When the aqueous cleavage of the Y-O bond of YF2(H2O)-OY(OH)2(H2O) (a cluster model of Y2O3) by H2O2 (keeping its O-O bond) (3 further explicit waters, etchant at 1 mol/L, a path on which the metal first binds the new group) is calculated with ωB97M-V/SMD//B3LYP-D4 (remark: this method missed its lab check; includes the metal's uptake of water; the metal may hold too few waters; forms with a further bridge, which can be much lower, were left out), the ΔEel of INT3 relative to the separated reactants, bond intact and a new non-water group on the metal is -160.2 kJ/mol and the electronic energy change from the isolated reactants to the fourth TS (cleavage of the yttrium–oxygen bond) is -128.2 kJ/mol.
When aqueous-phase scission of the zirconium–oxygen bond in Zr(OH)3-OZr(OH)3 (a molecular model for ZrO2) by the HF2⁻ ion (no additional explicit H2O molecules, 1 mol/L etchant, path in which the incoming group first binds to the metal) is calculated with ωB97M-V/SMD//B3LYP-D4 (remark: this method missed its lab check; includes the metal's uptake of water; the metal may hold too few waters; with so few waters the separated reactants lie too high, so the etchant seems too reactive; forms with a further bridge, which can be much lower, were left out), the ΔEel of INT3 relative to the separated reactants, bond intact and a new non-water group on the metal is -168.3 kJ/mol, the electronic energy change from the isolated reactants to the fourth TS (cleavage of the zirconium–oxygen bond) is -115.3 kJ/mol and the electronic energy of the exit-channel complex relative to the separated-reactant asymptote is -123.8 kJ/mol.
When the aqueous cleavage of the Ge-O bond of Ge(OH)3-OGe(OH)3 (a cluster model of GeO2) by acid hydrolysis with H3O⁺ (6 further explicit waters, etchant at 1 mol/L, associative path) is calculated with ωB97M-V/SMD//B3LYP-D4 (remark: this method missed its lab check; probably too high, as the hydronium must stay beside the bond), the electronic energy of the third intermediate (an adduct) with respect to the isolated reactants is -46.5 kJ/mol, the electronic energy change from the isolated reactants to the fourth TS (cleavage of the germanium–oxygen bond) is -36.9 kJ/mol and the electronic energy of the exit-channel complex relative to the separated-reactant asymptote is -58.9 kJ/mol.
When H2O2-driven scission of the Hf–O bond of Hf(OH)3–OTi(OH)3, a cluster model of doped or mixed HfO2, in aqueous solution without O–O scission (3 additional explicit water molecules, 1 M etchant, pathway in which the metal first binds the incoming group) is calculated with ωB97M-V/SMD//B3LYP-D4 (remark: this method missed its lab check; includes the metal's uptake of water; the metal may hold too few waters; forms with a further bridge, which can be much lower, were left out), the ΔEel of INT3 relative to the separated reactants, bond intact and a new non-water group on the metal is -134.1 kJ/mol, the electronic energy change from the isolated reactants to the fourth TS (cleavage of the hafnium–oxygen bond) is -87.0 kJ/mol and the electronic energy of the exit-channel complex relative to the separated-reactant asymptote is -117.4 kJ/mol.